{"formula": "CsCr(SO4)2", "sg": "P-3", "xc": "r2SCAN+U shifted to the HSE06 gap", "long-wavelength refractive index": 1.65, "high-frequency dielectric constant ε∞": 2.71, "refractive index at 589 nm": 1.66, "long-wavelength refractive-index anisotropy": 0.001, "optical birefringence at 589 nm": 0.001, "V-number": 49}
{"formula": "PdCuTeO6", "sg": "C2/c", "xc": "r2SCAN shifted to the HSE06 gap", "long-wavelength refractive index": 2.42, "high-frequency dielectric constant ε∞": 5.85, "refractive index at 589 nm": 2.58, "long-wavelength refractive-index anisotropy": 0.190, "optical birefringence at 589 nm": 0.199, "V-number": 9.3}
{"formula": "K5IBr4", "sg": "I4/mmm", "xc": "r2SCAN shifted to the HSE06 gap + spin-orbit coupling", "long-wavelength refractive index": 1.64, "high-frequency dielectric constant ε∞": 2.68, "refractive index at 589 nm": 1.66, "long-wavelength refractive-index anisotropy": 0.001, "optical birefringence at 589 nm": 0.001, "V-number": 34}
{"formula": "Np2NaCs3Se6", "sg": "C2/m", "xc": "r2SCAN+rVV10 shifted to the HSE06 gap", "long-wavelength refractive index": 2.25, "high-frequency dielectric constant ε∞": 5.07, "refractive index at 589 nm": 2.44, "long-wavelength refractive-index anisotropy": 0.110, "optical birefringence at 589 nm": 0.208, "direct-transition absorption onset at α = 1 × 10⁴ cm⁻¹ [eV]": 2.41}
{"formula": "C11H5F4NO", "sg": "P-1", "xc": "r2SCAN+rVV10 shifted to the HSE06 gap", "long-wavelength refractive index": 1.85, "high-frequency dielectric constant ε∞": 3.44, "refractive index at 589 nm": 1.94, "long-wavelength refractive-index anisotropy": 0.662, "optical birefringence at 589 nm": 0.791, "V-number": 12}
{"formula": "MnCa2O3", "sg": "I4/mmm", "xc": "r2SCAN+U shifted to the HSE06 gap", "long-wavelength refractive index": 1.91, "high-frequency dielectric constant ε∞": 3.66, "refractive index at 589 nm": 1.95, "long-wavelength refractive-index anisotropy": 0.006, "optical birefringence at 589 nm": 0.010, "V-number": 34}
{"formula": "CdSiAsP", "sg": "Cc", "xc": "r2SCAN shifted to the HSE06 gap", "long-wavelength refractive index": 3.15, "high-frequency dielectric constant ε∞": 9.90, "refractive index at 589 nm": 3.65, "long-wavelength refractive-index anisotropy": 0.050, "optical birefringence at 589 nm": 0.097, "direct-transition absorption onset at α = 1 × 10⁴ cm⁻¹ [eV]": 2.35}
{"formula": "BaCdSbF", "sg": "P4/nmm", "xc": "r2SCAN+rVV10 shifted to the HSE06 gap", "long-wavelength refractive index": 2.92, "high-frequency dielectric constant ε∞": 8.55, "refractive index at 589 nm": 3.48, "long-wavelength refractive-index anisotropy": 0.211, "optical birefringence at 589 nm": 0.508, "direct-transition absorption onset at α = 1 × 10⁴ cm⁻¹ [eV]": 2.29}